DFT results

[OFR2] cubic K2TaSnO6 (Fm-3m, cubic), germanium atom occupying a tin lattice site (Ge_{Sn}), 1 out of 4 (remark: doubtful: it includes the strain energy of another functional's geometry): energy of substitution = 0.67 eV
[MACE-MPA-0 (machine-learned potential)] tetragonal NbW4Si10 (I4/mmm, tetragonal): K0 = 288 GPa
[DFT (LDA)] hexagonal V2GaC (P6_3/mmc, hexagonal): DOS within ~0.4 eV of EF = 0.575 states/eV per atom
[HSE12s] TaMoN (P4/nmm), (110) surface, 8.7 Å film: work function Φ = 3.73 eV